vdW-DF3-opt1 gives SrMgF2 (space group R-3m, #166) a near-Fermi-level density of states (DOS, window half-width ≈ 0.2 eV) of 0.281 states/eV per atom and an average vF of 5.721 10⁵ m/s. HSE06 gives Cd2HgZnSe4 (space group Cm) a theoretical direct band gap of 1.098 eV. LDA gives MgScTiCSn (space group Pmmm) (+0.75% uniaxial strain along [010]) a near-Fermi-level density of states (DOS, window half-width ≈ 0.2 eV) of 0.580 states/eV per atom, an E_strained − E_unstrained of 0.554 meV atom⁻¹ and an applied uniaxial stress (σ > 0 for tension) of 1.361 GPa. vdW-DF2 predicts that In2AgCu3Au2 (space group C222, #21) has a heat of formation of 0.04 eV atom⁻¹.